Calculated properties

HSE06 gives chlorine incorporated on the oxygen sublattice next to lanthanum incorporated on the zirconium sublattice in baddeleyite (zirconium(IV) oxide) (charge +1, spin 1/2, on the O site with 3 Zr at a mean 2.09 Å, about C1 symmetry, nucleus: Cl with 2 O at 2.35 to 2.68 Å, 3 Zr at 2.49 to 2.97 Å and 1 La at 2.84 Å, part of the defect, 2.35 Å from the atom with the most spin) (remark: this charge is never the stable one; the sign means little, as η is near 1) a ³⁵Cl quadrupole coupling constant of -20.4 MHz and a nuclear quadrupole coupling asymmetry η of 0.94.
RPBE//r2SCAN+rVV10 predicts that the removal of one surface atom as LaBr3(g) on initially bare hexagonal La2O3(0001), after adsorbing 7.5 HBr per nm² (1.20 nm² cell) (remark: not checked against measurements; a rebuilt layer, which a real surface needn't reach; an upper bound) has a ΔE_removal at the most favorable site found, with any ligands drawn from the surface of 3.83 eV.
r2SCAN+rVV10 predicts that a single Mn adatom on Ni(100) (remark: this method missed its lab check on metal adatoms) has an adsorption energy referenced to the isolated gas-phase atom (negative if bound) of -3.809 eV.
RPBE on r2SCAN geometries gives Ta on Ru's site in amorphous Ru72B28 (mean over sites) (remark: not checked against measurements; a learned potential made the glass) a substitutional formation energy referenced to bulk Ta and bulk Ru of -1.03 eV.
HSE06 + one-dimensional multiphonon theory predicts that aluminum incorporated on the gallium sublattice next to an oxygen-site vacancy in beta-gallium sesquioxide in C2/m (mean bond lengths 1.91 Å to the 3 Ga neighbours of the O site and 2.00 Å to the 6 O neighbours of the Ga site, net magnetization 1 μB at charge +1 and 0 μB at charge 0, metastable configuration of charge 0) (remark: one charge is never the lowest (negative U); the pair isn't bound at some charges; the host also self-traps holes; such values missed their lab check badly, and real capture can be far faster) has a σp (direct multiphonon, 300 K, q = 0) of 2.3e-17 cm², a σp (direct multiphonon, 150 K, q = 0) of 7.8e-18 cm², a σp (direct multiphonon, 450 K, q = 0) of 5.7e-17 cm², a direct multiphonon hole capture coefficient at 300 K for the defect in charge state 0 of 1.4e-10 cm³/s and an Ea of the hole-capture cross-section σp(T) around 300 K (initial charge state q = 0) of 0.05 eV.
PBEsol on HSE06 geometries gives nitrogen incorporated on the oxygen sublattice next to yttrium incorporated on the zirconium sublattice in HfZrO4 (hafnium zirconate) in Pc (polar orthorhombic phase, Hf and Zr in alternate (001) planes, charge +1, spin 1/2, on the O site with 2 Hf and 1 Zr at a mean 2.11 Å, about C1 symmetry, nucleus: Zr with 7 O at 1.99 to 2.26 Å, 2.99 Å from the atom with the most spin) (remark: the isotropic part is numerically unsure by about 3 MHz; the isotropic part lacks core polarization) an isotropic ⁹¹Zr HFCC of -6.27 MHz.
HSE06 ΔSCF on r2SCAN+rVV10 geometries gives a C atom (in C6H14O3V; bonded to H, O and 2 C; one of 2 alike) of the adsorbed product of the step O-H* + VO(OiPr)3 → O-VO(OiPr)2* + iPrOH on hydroxylated (-111) surface of monoclinic HfO2 with 2.3 terminal and 2.3 bridging OH groups per nm² (θ = 0.76 nm⁻²) (remark: not checked against measurements; the product may have lower forms) a core-level C 1s binding-energy shift (relative to C bonded to H, O and 2 C in gaseous VO(OiPr)3) of -0.73 eV.
rev-vdW-DF2 predicts that an adlayer of NH2 on Al/Cu-terminated θ-CuAl2(101) (1.41 nm² cell) (remark: not checked against measurements; the surface itself rearranges) has an average formation energy per adsorbate with respect to NH3 and H2 gases, 2.8 adsorbates/nm² of -0.88 eV, an average formation energy per adsorbate with respect to NH3 and H2 gases, 4.3 adsorbates/nm² of -0.88 eV, an average formation energy per adsorbate with respect to NH3 and H2 gases, 5.7 adsorbates/nm² of -0.81 eV, an average formation energy per adsorbate with respect to NH3 and H2 gases, 8.5 adsorbates/nm² of -0.69 eV and an average formation energy per adsorbate with respect to NH3 and H2 gases, 9.9 adsorbates/nm² of -0.65 eV.
RPBE//r2SCAN+rVV10 predicts that the reaction Sr* + 2 F* + HCOOH(g) → Sr vacancy + SrF(HCOO)(g) + HF(g) at a top Sr atom (originally bonded to 7 F) on SrF2(111) (1.29 nm² cell) (remark: r2SCAN+rVV10 missed its lab check on which materials etch) has an overall energy of reaction per atom etched of 4.77 eV.
r2SCAN gives an In atom (neighbours O at 2.12, 2.14, 2.15, 2.18, 2.22 and 2.37 Å; nearest metal Zn at 2.88 Å) in In-Zn-O in the amorphous phase (In:Zn at. ratio 2:1) (quenched, defect-free, sample ID 4) (remark: not checked against measurements; a learned potential made the glass) an In 1s binding energy shift in the initial-state approximation, relative to the In mean in the pristine film of -0.19 eV.
r2SCAN+rVV10 with PBEsol's Born charges and ε∞ gives the 8-formula-unit BaTiO3 perovskite supercell with 1 C substituted for Ti (single-domain R3m phase at 0 K, strain fixed at the stress-free geometry, pseudocubic a ≤ b ≤ c) (remark: this method missed its lab check; functionals give different forms of the perovskite cell; the cell is polar, so this may be a frozen ferroelectric's response) a smallest principal static dielectric constant εs,min of 29.2, an intermediate principal static dielectric constant of 49.1 and a max. principal static k-value of 49.1.
HSE06 predicts that interstitial germanium (Ge_i) diffusion in cuprite (red copper oxide) (path: the lowest for long-range travel, charge +2) (remark: not checked against measurements) has a migration energy barrier of 0.46 eV.
r2SCAN+rVV10//rev-vdW-DF2 predicts that the reaction MoO2(acac)2* → MoO(acac)2* + O* on Mo(110) precovered with 1.1 acac per nm² (1.75 nm² cell, acac: acetylacetonate) (remark: the same calculation in rev-vdW-DF2 missed its lab check on clean surfaces' barriers; the program warned about an electronic state; the saddle has no imaginary mode on a rigid slab; the search may have missed a lower arrangement of the layer) has an intrinsic activation energy of the surface step, from the adsorbed reactant of 0.47 eV.
ωB97M-V/SMD//B3LYP-D4 gives the third intermediate in the aqueous cleavage of the Si-O bond of Si(NH2)2(OH)-OSiH3 (a cluster model of silicon oxynitride) by HF with HCl (3 further explicit waters, etchant at 1 mol/L, its parts already together, associative path; at this point: adduct) a Wiberg index of the scissile Si–O bond to the leaving group of 0.70, an IAO partial charge of the central Si of 1.91 e, a q_IAO(leaving O) of -1.02 e and a Si-F Wiberg bond order (new bond) of 0.59.
r2SCAN gives iron incorporated on the silicon sublattice in 3C-carborundum in F-43m (charge state +2, 2 unpaired electrons) an off-centre shift of iron relative to the lattice site of 0.00 Å.
rev-vdW-DF2//r2SCAN+rVV10 predicts that the reaction Al* + 3 F* + 3 CF3COOH(g) → Al vacancy + Al(CF3COO)3(g) + 3 HF(g) at a top Al atom (originally bonded to 5 F) on 5-coordinate surface site on α-AlF3(01-12) (1.92 nm² surface cell) (remark: r2SCAN+rVV10 missed its lab check on which materials etch) has an overall energy of reaction per atom etched of 4.88 eV.
r2SCAN molecular dynamics gives a lattice Te atom given an initial recoil energy in Sb2Te3 (diantimony tritelluride) (tetradymite, 140-atom cell, T = 0 K, lattice relaxed with r2SCAN+rVV10, knock-on atom with 3 Sb neighbours, direction about 3° from pointing straight away from one of them, 86° from pointing straight at a bonded neighbour, 122° to the c axis, 1.2 Å miss distance from the Te atom 3.7 Å ahead, one MD trajectory, recoil energy 11.9 eV) a PKA kinetic energy at t = 78.66 fs of 2.40 eV, a PKA kinetic energy at t = 121.04 fs of 0.74 eV, a PKA kinetic energy at t = 180.47 fs of 0.31 eV, a PKA kinetic energy at t = 262.97 fs of 0.14 eV, a PKA kinetic energy at t = 397.97 fs of 0.21 eV and a PKA kinetic energy at t = 592.97 fs of 0.19 eV.
LAK on r2SCAN geometries gives the 14 Ga atoms in a-InGaZnO (In:Ga:Zn = 2:1:2) (quenched, defect-free, sample ID 7) (remark: such values missed their lab check; a learned potential made the glass) an absolute gallium-71 quadrupolar coupling C_Q averaged over all gallium atoms of 16.3 MHz, a mean absolute ⁷¹Ga quadrupolar coupling constant C_Q over the 7 sites coordinated by 4 O atoms of 15.6 MHz and a mean absolute ⁷¹Ga quadrupolar coupling constant C_Q over the 7 sites coordinated by 5 O atoms of 16.9 MHz.
PBEsol ΔSCF on r2SCAN+rVV10 geometries predicts that an O atom (in CH2O2; bonded to H and C) of reacted HCOOH (inserted into a surface Si-Si bond) on Si(100)(2×1) with 0.5 ML NH2 and 0.5 ML H paired on each dimer, with NH2 confined to one side of the row (θ = 0.85 nm⁻²) (remark: not checked against measurements; other products may be lower) has a BE(O 1s) − BE(O 1s of O bonded to H and C in gaseous HCOOH) of -3.98 eV.
HSE06 (relaxed in HSE06) predicts that interstitial F in amorphous InGaZnO4 of low density (4.75 g/cm³) (mean over sites) (remark: a learned potential made the glass; not checked against measurements; a lower hop is often missed; one hop doesn't show how mobile it is) has a lowest F hopping barrier, q = -1 of 0.84 eV.
PBEsol ΔSCF on HSE06 geometries gives a Si atom (bonded to 2 Si at 2.36 to 2.37 Å and 1 Ge at 2.56 Å; 2.0 Å from the defect's centre; 0.8 Å into the Si from the interface) at a Ge vacancy (charge 0; 0.7 Å into the Si0.5Ge0.5 from the interface) in a stack of pseudomorphic Si0.5Ge0.5/Si(001) (remark: atoms' shifts narrowly missed their lab check; one small model of the interface; includes a wider rearrangement of the stack; atoms move off their sites; the frozen core made Si's shifts 12% too large in test molecules) a Si 2p core-level shift relative to the same atom in the defect-free structure of -0.12 eV, a Si 2p binding-energy shift excluding final-state screening, vs. the same atom with no defect of 0.33 eV and a final-state (screening) contribution to the Si 2p binding energy shift relative to the same atom in the defect-free structure of -0.45 eV.
RPBE on r2SCAN geometries predicts that interstitial copper (Cu_i) diffusion in hexagonal TaN (tantalum(III) nitride) in P-62m (remark: not checked against measurements; may not be converged with the cell's size) has a solution energy at the highest saddle point, relative to bulk Cu of 8.94 eV.
PBEsol on HSE06 geometries gives carbon incorporated on the oxygen sublattice next to an interstitial copper atom in α-aluminum(III) oxide in R-3c (charge 0, spin 1/2, about C1 symmetry, nucleus: C with 4 Al at 1.90 to 1.99 Å and 1 Cu at 1.91 Å, part of the defect, 1.91 Å from the atom with the most spin) an A_iso(¹³C) of 9.70 MHz, an anisotropic ¹³C HFC A_aniso (A∥ = A_iso + 2A_aniso) of 31.2 MHz and a net unpaired spin inside the atomic Voronoi polyhedron of 0.323 electrons.
DD-PBE0 gives interstitial Cl in amorphous In-Ga-Zn oxide (In:Ga:Zn = 1:1:2) (remark: a learned potential made the glass; not checked against measurements; a lower hop is often missed; one hop doesn't show how mobile it is) a σ over sites of the minimum single-hop migration barrier, Cl at q = -1 of 0.55 eV.
detailed balance with unit sticking on rev-vdW-DF2 gives CHCOH_ads on iridium (100) (remark: this method missed its lab check on binding energies) a log₁₀ of the desorption rate coefficient in s⁻¹ at 200 °C of -27.6, a log₁₀ of the desorption rate coefficient in s⁻¹ at 300 °C of -19.6 and a log₁₀ of the desorption rate coefficient in s⁻¹ at 400 °C of -14.0.
PBEsol ΔSCF on r2SCAN+rVV10 geometries gives a surface Co atom (bonded to 9 Co, and to 2 C and Mo of the adsorbate; 0.3 Å above the adsorbate-free surface's top heavy atom) beside intact adsorbed Mo(C6H6)2 on adsorbate-free Co(0001) (θ = 1.19 nm⁻²) (remark: its lab check passed, but had no case like this; partly dissociated, with a bond stretched by over 18%; its calibration, in a metal, may not carry over; about the mean of a spin-split line) a Co 2p3/2 core-level binding energy relative to EF (calibrated against one experimental peak) of 778.22 eV.
r2SCAN+rVV10 predicts that the Pt(001)/P4mm-KNbO3(001)/Pt(001) junction in short circuit (N = 16 cation planes, terminations NbO2 (bottom) and KO (top), Pt electrodes, fcc, in-plane lattice set by the film, sharp interfaces, single domain, P toward the top interface) (remark: not checked against measurements; a band edge is near the Fermi level in r2SCAN+rVV10, so carriers may spill into the film) has a Pz(E = 0) of the mid-film structure of 37.5 μC/cm² and a D-field in the middle of the film of 37.5 μC/cm².
LAK on r2SCAN geometries predicts that SiGe (F-43m) with 6.25% of the Si atoms replaced by Zn (1.5×10²¹ cm⁻³) (ordered alloy, neutral dopants in a periodic supercell, undoped r2SCAN lattice parameters, without SOC) (remark: not checked against measurements) has a shift of the lowest VBM sublevel (doped − undoped) of -0.765 eV, a spectral weight of the lowest sublevel of the split valence band edge of 18 %, a doping shift ΔEv of the second-lowest-energy component of the split VB edge of 0.442 eV and a spectral weight w of the second-lowest-lying state split from the VB edge of 80 %.
HISS gives zinc incorporated on the silicon sublattice in zinc-blende GeSi in F-43m (ordered alloy, total magnetic moment 2 μB for q = 0 and 1 μB for q = -1) (remark: the spin is unsure; such values missed their lab check) a vertical emission energy for radiative electron capture at charge state 0 of 1.06 eV, a vertical photoionization energy for electron emission from charge state -1 of 1.22 eV, a photon energy of vertical emission on hole capture at charge -1, if radiative of 0.13 eV and a vertical photoionization energy for hole emission from charge state 0 of 0.29 eV.
ωB97M-V/SMD//B3LYP-D4 gives the first intermediate species in the splitting of the Si–O linkage of Si(OH)F2–OSiH3 (a molecular cluster model of SiO2) by HF attack in water (1 further explicit water, etchant at 1 mol/L, associative path; at this point: adduct) a Wiberg index of the scissile Si–O bond to the leaving group of 0.59, an IAO partial charge of the central Si of 2.01 e and a q_IAO(leaving O) of -0.95 e.
G0W0@ωB97X-D3(BJ)//ωB97X-D3(BJ) predicts that gaseous BH2(AsH3) (name: (arsine)dihydridoboron) (remark: not checked against measurements) has a vertical ionization energy from occupied level 7 (counted from the HOMO, degenerate levels as one) of 16.1 eV, a vertical ionization energy from occupied level 8 (counted from the HOMO, degenerate levels as one) of 16.7 eV and a vertical ionization energy from occupied level 9 (counted from the HOMO, degenerate levels as one) of 22.1 eV.
PBE0-D3(BJ)//ωB97X-D3(BJ) predicts that the gas-phase dissociation Sn(OEt)4 → Sn(OEt)3 + OEt (remark: not checked against measurements; a structure keeps a stray imaginary mode) has a 0 K bond dissociation energy of 2.94 eV.